- diamond-cubic Ge in No. 227, S-Ga pair (S_Ge–Ga_Ge), at the measured lattice, charge 0, spin 1/2, about C3v symmetry, nucleus: Ge with 4 Ge at 2.45 to 2.46 Å, 3.94 Å from the atom with the most spin, mean of 6 alike: r2SCAN on HSE06 geometries (remark: the cell is far too small for this state; sensitive to the k-mesh; rough, as it's sensitive to the k-mesh; the isotropic part lacks core polarization) isotropic ⁷³Ge hyperfine coupling a -19.8 MHz, axial ⁷³Ge hyperfine coupling b (A∥ = a + 2b) -0.54 MHz